Simulation summary

We ran PBEsol ΔSCF on r²SCAN+rVV10 geometries on a C atom (in C6H18HfN3; bonded to 3 H and N; one of 6 alike) of the adsorbed product of the step Hf(NMe2)4 → Hf(NMe2)3* + NMe2* on bare monoclinic-phase ZrO$_2$ (-111) substrate (0.75 nm⁻² coverage) (remark: its lab check passed, but had no case like this; the product may have lower forms) and found that its core-level C 1s binding energy (from the vacuum level of the adsorbate-free surface, calibrated to one measured line) is 290.79 eV.
We ran r²SCAN+rVV10//rev-vdW-DF2 on CsCl-type IrAl and found that its harmonic enthalpy of formation at 298 K is -1.015 eV/atom.
We ran r²SCAN+rVV10 on a slab model of the monoclinic HfO$_2$ (011) surface (P21/c, free-standing, 8 cation layers) (2 O replaced by 2 F apiece on each surface per 37 Å² cell) (remark: not checked against measurements) and found that its change from the bulk in the spacing between cation layers 1 and 2 (counted from the surface, mean of both faces) is 2.8 %, its change from the bulk in the spacing between cation layers 2 and 3 (counted from the surface, mean of both faces) is -1.1 %, its change from the bulk in the spacing between cation layers 3 and 4 (counted from the surface, mean of both faces) is 2.0 % and its change from the bulk in the spacing between cation layers 4 and 5 (counted from the surface, mean of both faces) is -0.4 %.
When the reaction [C6H5N]H* + Ru(EtCp)2 → [C6H5N]Ru(EtCp)* + EtCpH (Ru(EtCp)2 = bis(ethylcyclopentadienyl)ruthenium) at a full inhibitor layer of aniline (bound by aniline + OH* → C6H6N* + H2O; 2.7 per nm²) on amorphous TiO$_2$ with 4.1 OH/nm² (in-plane cell area 1.46 nm², pressure of the gas 10 Pa) is calculated with transition-state theory on HSE06-D3(BJ)//r²SCAN+rVV10 (remark: not checked against measurements; an unconfirmed saddle; one patch of a glass that a learned potential made; with estimated vibrations), the Arrhenius activation energy of the reaction from the adsorbed state (250 °C) is 2.74 eV, the log10 of the rate constant of the reaction from the adsorbed state in s⁻¹ (250 °C) is -13.7, the log10 of the reverse rate constant in s⁻¹ (250 °C) is 4.5 and the log10 of the reaction probability per collision (250 °C) is -21.2.
When F at the Σ9 (221)[1-10] symmetric tilt grain boundary in fcc Cu (substituting for Cu, 5.21 solute atoms per nm²) is calculated with DFT-r2SCAN (remark: the solute changed the boundary's structure), the shortest F-Cu distance is 2.06 Å, the shortest F-F distance is 2.53 Å, the Bader charge of the F solute is -0.75 e and the expansion normal to the boundary, relative to the clean one is -0.05 Å.
When one Ti atom on free-standing graphene with a divacancy rebuilt as three pentagons and three heptagons is calculated with rev-vdW-DF2 on r²SCAN+rVV10 geometries (remark: the same calculation in r2SCAN+rVV10 missed its lab check), the binding energy (at its deepest site, against the free atom, positive if bound) is 3.78 eV, the energy relative to the free atom (at the transition state for passing through) is -0.13 eV, the energy relative to an adatom on the pristine sheet (at its deepest site) is -2.01 eV and the energy relative to an adatom on the pristine sheet (at the transition state for passing through) is 1.64 eV.
When C on O's site next to S on O's site in α-quartz SiO2 [P3221] (charge 0) is calculated with DFT-r2SCAN, the Bader charge of O (one atom 3.2 Å from the defect's centre) is -1.61 e, the Bader charge of Si (one atom 3.4 Å from the defect's centre) is 3.06 e, the Bader charge of O (one atom 3.5 Å from the defect's centre) is -1.62 e, the Bader charge of O (one atom 3.6 Å from the defect's centre) is -1.62 e, the Bader charge of O (one atom 3.9 Å from the defect's centre) is -1.62 e and the Bader charge of O (one atom 4.0 Å from the defect's centre) is -1.61 e.
When one molecule of NO on a suspended single-layer h-BN nanosheet with a V$_6$ pore (one hexagon removed) whose 6 edge atoms are each decorated with one H is calculated with transition-state theory on r²SCAN+rVV10 (remark: not checked against measurements; the molecule can also react with the sheet; rough, by a factor of ten or more; no tunnelling), the log10 of the rate of crossing the barrier through the sheet in s⁻¹ (per opening, from the gas at 1 bar, 25 °C) is -14.3, the log10 of the prefactor for crossing the barrier through the sheet in s⁻¹ (per opening, from the gas at 1 bar, 25 °C) is 4.5, the log10 of the rate of crossing the barrier through the sheet in s⁻¹ (per opening, from the gas at 1 bar, 400 °C) is -3.3 and the log10 of the prefactor for crossing the barrier through the sheet in s⁻¹ (per opening, from the gas at 1 bar, 400 °C) is 5.0.
We ran HISS on near-interfacial H_i defect in an a-ZrO$_2$/a-SiO$_2$ stack (1.3 Å from interface 1 in a-SiO$_2$, bonded to 1 O for q = +1 and to 1 Si for q = -1) (remark: one site in one model; its depth differs with its charge; the same calculation in HSE06 missed its lab check) and found that its transition level above valence band of amorphous ZrO2 (+1/-1) is 4.37 eV.
When a Si atom (bonded to 4 Cl, and to N of the surface) of intact adsorbed SiCl4 on β-Si$_3$N$_4$(0001) slab terminated by 6.0 NH$_2$ and 6.0 NH per square nanometer of surface (0.67 nm⁻² coverage) is calculated with r²SCAN ΔSCF on r²SCAN+rVV10 geometries (remark: its lab check passed, but had no case like this), the core-level Si 2p3/2 binding energy (from the vacuum level of the adsorbate-free surface, calibrated to one measured line) is 107.34 eV, the core-level Si 2p3/2 binding-energy shift (relative to the substrate's own line) is 2.67 eV, the initial-state part of the Si 2p3/2 shift (relative to the substrate's own line) is 2.62 eV and the final-state (screening) part of the Si 2p3/2 shift (relative to the substrate's own line) is 0.05 eV.
We ran HISS + transition-state theory with a kT/h prefactor on an O vacancy near the interface of Al2O3 on cation-terminated In0.5Ga0.5As(001) (5.8 Å into the amorphous Al2O3 from interface 1, the upper cation-terminated (001) face of In0.5Ga0.5As against Al2O3, total charge +1, reaction: H in the O vacancy → the vacancy + H on a nearby anion) (remark: one path at one site in one model; not checked against measurements) and found that its log10 of the zero-point-corrected forward rate per second (at 125 °C) is -19.1 and its log10 of the zero-point-corrected forward rate per second (at 400 °C) is -5.8.
When the reaction of the SiO$_2$ model cluster Si(OH)$_2$F-OSiH$_3$ with HF$_2$⁻ and NH$_4$⁺ in water that breaks the Si–O bond (associative reaction path, 1 M etchant as a preformed complex, 3 added explicit waters) is calculated with ωB97M-V/SMD//B3LYP-D4 (remark: this method missed its lab check), the gas-phase electronic part of the Gibbs energy barrier at 25 °C is -28.5 kJ/mol, the continuum solvation part of the Gibbs energy barrier at 25 °C is -4.8 kJ/mol, the zero-point part of the Gibbs energy barrier at 25 °C is 16.6 kJ/mol, the thermal enthalpy part of the Gibbs energy barrier at 25 °C is -4.1 kJ/mol and the entropic (-TΔS) part of the Gibbs energy barrier at 25 °C is 61.9 kJ/mol.
When the system of one He atom and a single unsupported 1H-WSe$_2$ sheet without defects (permeation TS) is calculated with r²SCAN+rVV10 (remark: the top may be in a higher spin state), the harmonic wavenumber of the guest with the sheet held still (highest mode) is 890 cm-1, the harmonic wavenumber of the guest with the sheet held still (2nd highest mode) is 667 cm-1 and the imaginary wavenumber along the path with the sheet held still is 309 cm-1.
When an O atom (bonded to 2 In, 1 Ga and 1 Zn; 3.13 Å from the defect) at an O vacancy (charge +2; the missing O was bonded to 2 In and 1 Ga; nearest metals Ga at 2.4 Å, In at 2.5 Å, In at 2.5 Å, Ga at 3.0 Å and Zn at 3.1 Å) in am-InGaZnO$_4$ is calculated with LAK on r²SCAN geometries (remark: such values missed their lab check; a learned potential made the glass), the quadrupole coupling C_Q of ¹⁷O is -3.33 MHz.
When electron-impact ion-pair formation from gas-phase GeOF giving GeF⁺ and O⁻ is calculated with ωB97M-V//ωB97X-D3(BJ) (remark: not checked against measurements), the thermochemical threshold energy at 0 K is 9.90 eV.
We ran scalar-relativistic r²SCAN on a neutral B atom interacting with a neutral V atom in vacuum (lowest-energy electronic state found) and found that its highest occupied orbital energy (0.1 Å apart) is -2.48 eV, its highest occupied orbital energy (0.125 Å apart) is -4.70 eV, its highest occupied orbital energy (0.15 Å apart) is -4.74 eV, its highest occupied orbital energy (0.2 Å apart) is -4.80 eV, its highest occupied orbital energy (0.25 Å apart) is -4.81 eV and its highest occupied orbital energy (0.3 Å apart) is -4.82 eV.
We ran RPBE//rev-vdW-DF2 on the reaction CF2O* → CFO* + F* on Rh(211) (remark: not checked against measurements) and found that its reaction energy (each species adsorbed separately) is -1.20 eV.
We ran scalar-relativistic r²SCAN on a neutral Os atom interacting with a neutral Pt atom in vacuum (for the lowest state found, signed by the polarity of the platinum end) and found that its dipole moment (1 Å apart) is -1.09 D, its dipole moment (1.1 Å apart) is -0.55 D, its dipole moment (1.2 Å apart) is -0.54 D, its dipole moment (1.3 Å apart) is 1.55 D, its dipole moment (1.4 Å apart) is 1.30 D and its dipole moment (1.5 Å apart) is 1.13 D.
When tetrakis(dimethylamido)hafnium adsorbed on a full inhibitor layer of aniline (bound by aniline + OH* → C6H6N* + H2O; 4.5 per nm²), less one molecule per cell, on amorphous Al2O3 with 7.2 OH per nm² (1.11 nm² cell) is calculated with rev-vdW-DF2//r²SCAN+rVV10 (remark: not checked against measurements; one patch of a glass that a learned potential made; the slab has a lower form), the molecular adsorption energy (negative if bound) is -0.62 eV.
When adsorbed H atom (H_ad) on free-standing monolayer 1T-ZrS$_2$ is calculated with DFT-HSE06 (remark: a shallow level, mostly set by the cell's size; depends on the cell's size; such values missed their lab check), the transition level above valence band (+1/0) is 1.79 eV, the transition level below conduction band (+1/0) is 0.27 eV and the transition level relative to the vacuum level (+1/0) is -5.32 eV.
When the reactant complex of the gas-phase reaction MoCl5 + Si(NH2)(OSiH3)3 → Mo(NHSi(OSiH3)3)Cl4 + HCl (doublet; second reactant: a molecular model of an amino group on oxide; surface modeled: silicon oxynitride) is calculated with ωB97M-V//ωB97X-D3(BJ) (remark: not checked against measurements), the enthalpy at 298 K relative to the separated reactants is -101.6 kJ/mol.
We ran r²SCAN + harmonic transition-state theory on an O vacancy close to the o-Hf$_{0.5}$Zr$_{0.5}$O$_2$(100)/a-SiO$_2$ heterointerface (1.8 Å into the amorphous SiO2 from interface 1, total charge 0, reaction: Si-Si + H2O → Si-OH + H-Si) (remark: one path at one site in one model; the bonds that change differ from those named; only H's modes are counted; no tunnelling; not checked against measurements) and found that its kinetic isotope effect on the forward rate, hydrogen over deuterium (at 125 °C) is 3.7, its kinetic isotope effect on the forward rate, hydrogen over deuterium (at 400 °C) is 2.3, its kinetic isotope effect on the reverse rate, hydrogen over deuterium (at 125 °C) is 2.1 and its kinetic isotope effect on the reverse rate, hydrogen over deuterium (at 400 °C) is 1.7.
When dissociation of adsorbed TaBr$_4$ into TaBr$_3$* and Br* on Si-terminated TaSi$_2$(10-12) is calculated with harmonic transition-state theory on rev-vdW-DF2 (remark: this method missed its lab check on barriers; the surface itself rearranges), the log10 of the backward rate constant in s⁻¹ (300 °C, per site at unit coverages) is 7.3.
We ran scalar-relativistic r²SCAN on an isolated pair of neutral Ni and Sn atoms (lowest electronic state found, the interaction energy over the bare nuclei's repulsion) (remark: not checked against measurements) and found that its screening function (0.7 Å apart) is 0.0223, its screening function (0.8 Å apart) is 0.0156, its screening function (0.9 Å apart) is 0.0111, its screening function (1 Å apart) is 0.00776, its screening function (1.1 Å apart) is 0.00532 and its screening function (1.2 Å apart) is 0.00360.
When monoclinic (P21/c) Hf$_{0.5}$Zr$_{0.5}$O$_2$ where Al and Ga occupy 3.12% and 3.12% of the cation sites and compensating vacancies occupy 1.56% of the O sites (unstressed, disorder represented by a single Hf$_{15}$Zr$_{15}$AlGaO$_{63}$ quasirandom cell) is calculated with DFT-r2SCAN (remark: not checked against measurements), the energy relative to the polar Pca21 phase is -53.2 meV per formula unit.
We ran DFT-r2SCAN on diffusion of the Al vacancy along the coincidence interface of Al-terminated θ-CuAl2(001) with TiN(001) (1:4 supercell match, relative rotation 0°, with the strain (0.3% and 0.3%) applied to TiN) (remark: this method missed its lab check; an idealized interface) and found that its segregation energy from the same defect in bulk CuAl2 (negative if bound) is -0.39 eV.
When the aqueous-phase ligand exchange between [NbOF$_2$(OH)(H$_2$O)$_2$] and HF yielding [NbOF$_3$(H$_2$O)$_2$] + H$_2$O is calculated with ωB97M-V/SMD//B3LYP-D4 with no outer waters (remark: not checked against measurements, and ωB97M-V/SMD's mean absolute error on binding constants is 8.1 log units), the log10 of the equilibrium constant at 25 °C is 7.0 and the standard Gibbs energy of reaction at 25 °C is -40.0 kJ/mol.
We ran ωB97M-V/SMD//B3LYP-D4 on the attack of HF(aq) that breaks the Si–N bond of Si(NH$_2$)(OH)$_2$-N(SiH$_3$)$_2$ (a cluster representing silicon nitride) (3 additional explicit H₂O, etchant at 1 mol L⁻¹, associative reaction path) (remark: this method missed its lab check) and found that its electronic energy of the third intermediate relative to the separated reactants (adduct) is -55.7 kJ/mol, its electronic energy of the fourth transition state relative to the separated reactants (Si-N breaks) is -46.7 kJ/mol and its electronic energy of the product complex relative to the separated reactants is -139.0 kJ/mol.
We ran rev-vdW-DF2//r²SCAN+rVV10 on the reaction N-H* + Hf(NMe2)4 → N-Hf(NMe2)3* + HNMe2 (Hf(NMe2)4 = tetrakis(dimethylamido)hafnium) on AlN(0001) with 3/4 ML NH$_2$ and 1/4 ML NH$_3$ on the top-layer Al atoms (slab cell with a surface area of 1.00 nm²) (remark: not checked against measurements; includes a surface proton's move; the gaseous product is hardly bound there; the polar slab has an unscreened field) and found that its reaction energy (from the separated reactants to the adsorbed products) is 0.12 eV.
We ran DFT-HSE06 on C on Al's site in ScAl7N8 [Cm] (an ordered alloy, on the 2a site with 4 N neighbours at a mean 1.91 Å) and found that its distance from the C atom to its nearest neighbour, N (charge +1) is 1.39 Å, its displacement of the C atom from the lattice site (charge +1) is 0.65 Å, its distance from the C atom to its nearest neighbour, N (charge -1) is 1.36 Å, its displacement of the C atom from the lattice site (charge -1) is 1.27 Å, its distance from the C atom to its nearest neighbour, N (charge -2) is 1.44 Å and its displacement of the C atom from the lattice site (charge -2) is 1.15 Å.
When the gas-phase oxidative addition Rh(C2H4)2(acac) + NH3 → RhH(C2H4)2(acac)(NH2) (acac: acetylacetonate) is calculated with ωB97M-V//ωB97X-D3(BJ), the Eckart tunneling factor at the highest transition state (100 °C) is 2.6, the Eckart tunneling factor at the highest transition state (200 °C) is 1.8, the Eckart tunneling factor at the highest transition state (300 °C) is 1.5 and the Eckart tunneling factor at the highest transition state (400 °C) is 1.3.
We ran ωB97X-D3(BJ) on gaseous SnO2⁺ (doublet, cation of: tin dioxide) and found that its zero-point energy is 0.116 eV.